DFT results

## MoO₂Br₂_ad on the Si termination of tetragonal MoSi₂(112) already bearing Br adatoms at an areal density of 6.5 nm⁻², A = 1.24 nm²
r2SCAN+rVV10//rev-vdW-DF2 results
remark: the layer has a lower arrangement that the search missed; a rough estimate, and no saddle
energy required to push the molecule through the adsorbed layer, relative to the gas: 0.23 eV

## (0001)-oriented hexagonal La₂O₃ with a hydroxylated surface carrying 10.0 OH sites per nm², C atom (in C2H3O2; bonded to 3 H and C) of the adsorbed product of the step OH* + AcOH → OAc* + H2O, surface coverage 0.83 nm⁻²
r2SCAN ΔSCF on r2SCAN+rVV10 geometries results
remark: not checked against measurements; one of several forms of this termination; the surface is metastable, as it has a lower form; the product may have lower forms
ΔBE_initial-state(C 1s) vs. C bonded to 3 H and C in AcOH(g): -0.60 eV

## (0001) face of beta-Si₃N₄ carrying 6.0 OH sites and 6.0 NH sites per nm², band of the bend of NH bonded to two Si (the higher in wavenumber of 2 such; one mode per cell) at the reacting site before the step O-H* + SiMe3(NMe2) → O-SiMe3* + HNMe2, simulation cell of 1.5 nm²
DFT (PBEsol) results
remark: not checked against measurements; rough, from few k-points
IR band intensity per simulation cell (sum over both field directions parallel to the surface): 180 km/mol

## aqueous SiH₂(GeH₃)-OH + F⁻ reaction (Si–O cleavage, SiGe cluster model), 1 M etchant, 3 more waters treated explicitly, associative channel
ωB97M-V/SMD//B3LYP-D4 results
remark: this method missed its lab check
relative electronic energy of the pre-reactive complex (separated reactants set to zero): -43.7 kJ mol⁻¹
electronic energy of the adduct intermediate relative to the separated reactants: -41.5 kJ mol⁻¹